DFT results

According to HSE, substitutional phosphorus on the germanium site in rutile germania (remark: a further charge may be stable; this method missed its lab check) has a max. stable charge state q of 1 e and a minimum stable charge state of 0.00 e.